Simulation summary

| crystal | symmetry | system | method | result |
|---|---|---|---|---|
| ZnSrAsF | - | (100) film, approx. thickness 8 Å, Sb instead of the outermost As | AM05 | calculated direct gap Eg,dir 0.732 eV |
| Cs3H2F | P-3m1 | neutral Cs vacancy (next to 6 H), 24-atom cell, from the pure elements | PBEsol | defect formation enthalpy ΔHf 2.85 eV |